gaseous Co(CO)(NO)(PMe3), name: carbonyl(nitrosyl)(trimethylphosphine)cobalt | B2GP-PLYP-D3(BJ)//ωB97X-D3(BJ) (remark: not checked against measurements) | vertical EA: 0.22 eV | adiabatic electron affinity: 0.66 eV | anion vertical electron detachment energy (VEDE): 0.87 eV
amorphous In-Ga-Zn oxide (In:Ga:Zn = 2:1:3), Zn atom (bonded to 5 O; to 6 O without the defect; 2.38 Å from the defect) at an O vacancy (charge +2; the missing O was bonded to 2 In and 2 Zn; nearest metals Zn at 2.1 Å, In at 2.3 Å, In at 2.3 Å, Zn at 2.4 Å and Zn at 3.5 Å) | LAK on r2SCAN geometries (remark: such values missed their lab check; a learned potential made the glass) | ⁶⁷Zn quadrupole coupling C_Q (eQV_zz/h): -22.4 MHz
H–Si(100)(2×1) with one Si–H bond per dimer atom, band of the C-C stretch of CH bonded to two C (mixed with the bend of CH bonded to two C; the highest in wavenumber of 3 such; one mode per cell) at the reacting site after the step Si-H* + CoCp2 → Si-C5H5* + CoH(C5H5), A_cell = 1.2 nm² | rev-vdW-DF2 (remark: the product may have lower forms) | average length of the bonds undergoing the stretching vibration: 1.369 Å
O vacancy in the vicinity of the a-Al2O3/a-HfO2 interface, 1.9 Å from interface 1 in a-Al2O3, coordinated by 3 Al | r²SCAN (remark: one site in one model; shallow levels aren't counted; a lower structure may be missing) | stable charge state at the VBM of amorphous HfO2: 2 e | thermodynamically stable charge state for EF at the a-HfO2 CBM: 0.00 e
amorphous Ga-Zn mixed oxide with a molar Ga-to-Zn ratio of 1:2, Zn atom (bonded to 4 O; to 5 O without the defect; 3.81 Å from the defect) at an O vacancy holding two H (charge 0; as two H on metals; the missing O was bonded to 4 Zn; nearest metals Zn at 1.6 Å, Zn at 1.8 Å, Zn at 2.3 Å, Zn at 2.6 Å and Zn at 3.4 Å) | r²SCAN (remark: not checked against measurements; a learned potential made the glass; with the core hole its sign may differ) | initial-state Zn 1s core-level binding energy shift relative to the Zn average in the defect-free film: -0.31 eV | change in the atom's initial-state Zn 1s binding energy on introducing the defect: 0.26 eV
monoclinic hafnium(IV) oxide [P2_1/c, #14], H_i-Zr_Hf, charge 0, spin 1/2, about C1 symmetry, nucleus: O with 3 Hf at 2.13 to 2.26 Å and 1 Zr at 2.17 Å, 2.17 Å from the atom with the most spin | DD-PBE0 on HSE06 geometries (remark: this charge is never the stable one) | ¹⁷O Fermi contact term: 0.13 MHz | electron–nuclear dipolar coupling constant T for ¹⁷O (A∥ = A_iso + 2T): -6.88 MHz | net spin within the atom's Voronoi cell: 0.077 electrons
titanium(IV) carbide (TiC) [Fm-3m, #225], vacancy-mediated iron diffusion, substitutional on the Ti site, paired with V_Ti | r²SCAN (remark: this method missed its lab check; an upper bound; a lower path may be missing) | activation energy for diffusion with a frozen-in vacancy concentration: 5.52 eV
WSi2 [I4/mmm], Ge migration by the vacancy mechanism, on Si's site, paired with a vacancy of Si, rich limits set by the pure elements or spontaneous vacancies, ignoring other compounds | r²SCAN (remark: this method missed its lab check; may not be converged with the cell's size; diffusion in real samples may be far faster) | W-rich activation energy for diffusion via equilibrium vacancies: 2.15 eV | Si-rich activation energy for diffusion via equilibrium vacancies: 2.61 eV
the aqueous cleavage of the Si-O bond of Si(CH2CH2CF3)(CH3)2-OSiH3 (a cluster model of a silylated oxide or low-k film) by acid hydrolysis with H3O⁺, 3 further explicit waters, etchant at 1 mol/L, associative path | LC-ωPBE-D3(BJ)/SMD//B3LYP-D4 (remark: this method missed its lab check; the change with temperature is unreliable; probably too high, as the hydronium must stay beside the bond) | per-bond log10 TST rate (rate in s⁻¹) for 1 M etchant at T = 80 °C: -3.7 | per-bond log10 TST rate (rate in s⁻¹) for 1 M etchant at T = 160 °C: -2.4
a-In–Ga–Zn–O with cation ratio In:Ga:Zn = 5:1:6, Zn atom (neighbours O at 1.83, 1.90 and 1.91 Å; nearest metal Ga at 2.82 Å; 2.56 Å from the defect) at an O vacancy (charge +2; the missing O was bonded to 4 Zn; nearest metals Zn at 2.5 Å, Zn at 2.6 Å, Zn at 2.6 Å, Zn at 2.9 Å and Zn at 3.0 Å) | r²SCAN (remark: such values missed their lab check; a learned potential made the glass) | ⁶⁷Zn quadrupole coupling C_Q (eQV_zz/h): 50.9 MHz | η (EFG): 0.48
otherwise clean GaP(001)-(2×4) with mixed dimers, reaction H2(g) + Cl* → H* + HCl(g) (exchange with a surface group; the molecule's H atom bonds to the surface group's Cl atom, and the rest of the molecule stays on the surface) at a surface Ga atom, adsorbate on an adjacent P: H, cell area: 2.36 nm² | transition-state theory on rev-vdW-DF2//r2SCAN+rVV10 (remark: not checked against measurements) | log10 of the pseudo-first-order rate constant (s⁻¹) for reaction of a free site with the gas at 1 Torr and 400 °C: -5.1 | log10 of the pseudo-first-order rate constant (s⁻¹) for reaction of a free site with the gas at 1 Torr and 550 °C: -3.5 | log10 of the pseudo-first-order rate constant (s⁻¹) for reaction of a free site with the gas at 1 Torr and 700 °C: -2.5
amorphous In-Ga oxide (In:Ga = 1:5), O atom (bonded to 3 Ga at 1.89 to 2.03 Å), defect-free, quenched sample 4 | HSE06 on r2SCAN geometries (remark: such values missed their lab check; a learned potential made the glass) | ¹⁷O C_Q: 5.88 MHz